Calculated properties

Crystal  Space group  Case  Theory  Remark  Result
Ru(0001)-(2×2) with 0.25 ML of O in hcp sites  -  Cl atom (in Cl2Si; bonded to Si, and to Ru of the surface) of reacted SiCl4 (split into Cl2Si (on O and Ru) and 2 × Cl (on Ru)), 0.99 nm⁻² coverage  RPBE ΔSCF on r²SCAN+rVV10 geometries  not checked against measurements; other products may be lower  Cl 2p3/2 binding energy plus the adsorbate-free surface's work function minus the 2p3/2 binding energy of Cl bonded to Si in gaseous SiCl4 -2.78 eV
molybdenum  Im-3m, no. 229  compressed along the [111] axis, cell otherwise free to relax  r²SCAN  past the first instability in r2SCAN  (V − V0)/V0 at 24% strain in compression -7.0 %; (V − V0)/V0 at 26% strain in compression -7.2 %; (V − V0)/V0 at 28% strain in compression -6.4 %; (V − V0)/V0 at 30% strain in compression -5.8 %
polar orthorhombic HfO2 (space group 29) with a cation-site Si fraction of 6.25%  -  (001) film, -1% biaxial strain, one Hf30Si2O64 SQS  PBEsol  not checked against measurements  mean static dielectric constant at fixed strain 24.0; out-of-plane static dielectric constant at fixed strain 26.9; tr(ε∞)/3 5.05; static k value along the long a-axis at fixed strain 19.1; κ along b (static, fixed strain) 26.1; polar-axis (c) static dielectric constant, strain-clamped 26.9
HfO2(001) (monoclinic, clean surface)  -  surface Hf atom (bonded to 4 O, and to Cl of the adsorbate; 0.5 Å below the adsorbate-free surface's top heavy atom) beside reacted MoO2Cl2 (split into ClMoO2 (on Hf and O) and Cl (on Hf)), 0.95 nm⁻² coverage  r²SCAN+rVV10  the surface is metastable, as it has a lower form; other products may be lower  minimum Hf–O bond length 1.99 Å; maximum Hf–O bond length 2.18 Å; interatomic distance of the Hf-Cl bond (substrate to adsorbate) 2.36 Å
alpha-quartz silica  P3_221, no. 154  defect pair of Ge on the Si site and P on the Si site, charge +1, atom: Ge with 4 O at 1.72 to 1.80 Å, part of the defect  PBEsol ΔSCF on r²SCAN geometries  such values missed their lab check  Ge 2p core-level shift with respect to Ge_Si in the 0 charge state 1.25 eV
A15 Mo3Os  -  structure optimized with r2SCAN  LAK  -  ρ₀ × λ, isotropic constant electron mean free path 8.47 ×10⁻¹⁶ Ω m²
amorphous InGaZnO4 (a-InGaZnO4)  -  O atom (bonded to 2 In and 1 Ga; 3.61 Å from the defect) at an O vacancy (charge +2; the missing O was bonded to 2 In and 1 Zn; nearest metals In at 2.2 Å, Ga at 2.4 Å, Zn at 2.7 Å, Ga at 3.0 Å and In at 3.0 Å)  r²SCAN  not checked against measurements; a learned potential made the glass; without the cell's charged background, about 0.2 eV higher per unit of positive charge; with the core hole its sign may differ  initial-state O 1s core-level binding energy shift relative to the O average in the defect-free film -0.30 eV; defect-induced initial-state shift in the O 1s binding energy of the same atom -0.15 eV
Si(100)-2×1 surface saturated with H–Si–Si–OH dimers, all oriented the same way within a row  -  Cl atom (bonded to B; one of 3 alike) of intact adsorbed BCl3, 0.85 nm⁻² coverage  r²SCAN on r²SCAN+rVV10 geometries  at best metastable, as a reacted form is lower  Bader atomic charge q(Cl) in the electronic ground state -0.72 e; q_Bader(Cl) with the core hole (hole charge included) 0.01 e; ΔN_Bader of the adsorbate (core-hole state minus ground state, overestimates charge transfer) 0.12; spread of the Cl 2p3/2 initial-state shifts across like atoms (highest minus lowest) 0.21 eV
Gd-substituted Al0.75Sc0.25N in the rocksalt structure (Gd cation-site fraction 12.5%)  -  σ = 0, single SQS configuration, Al30Sc12Gd6N48  PBEsol  not checked against measurements  cell length a 4.327 Å
one H2O molecule on free-standing pristine monolayer InSe  -  -  transition-state theory on HSE06-D3(BJ) on r²SCAN+rVV10 geometries  not checked against measurements; bonds of the sheet break open; rough, by a factor of ten or more; no tunnelling  common logarithm of the passage rate in s⁻¹ through one opening from gas at 1 bar and 25 °C -24.9; common logarithm of the passage rate in s⁻¹ through one opening from gas at 1 bar and 400 °C -8.6
the aqueous conversion of [Cd(NO3)2(H2O)4] (pentagonal bipyramidal, singlet, ligand bound by 3 O) to [Cd(NO3)2(H2O)3] (pentagonal bipyramidal, singlet, ligand bound by 4 O)  -  balanced by liquid water; ligand, in any protonation state: nitrate  LC-ωPBE-D3(BJ)/SMD//B3LYP-D4 with no outer waters  not checked against measurements  standard-state Gibbs free energy change (25 °C) -6.9 kJ/mol
SiF2 adsorbed on Si-terminated PtSi(011) (axes b < a < c)  -  -  rev-vdW-DF2  this method missed its lab check  Ead (negative = bound) -1.91 eV; E_form (ref. HF(g), SiH4(g), H2(g)) -3.00 eV